First-principles data

Within r2SCAN+rVV10, phosphorus-doped tetragonal Hf0.5Zr0.5O2 (P42/nmc), 12.5% of cation sites occupied by P, with compensating vacancies on 3.12% of cation sites (fully relaxed Zr14Hf13P4O64 supercell, one special quasi-random structure) (remark: the tetragonal cell is distorted, and is tetragonal only on average) is found to have a Bader charge of P (average) of 3.87 e, a Bader charge of Hf (average) of 2.73 e, a Bader charge of Zr (average) of 2.69 e and a Bader charge of O (average) of -1.39 e.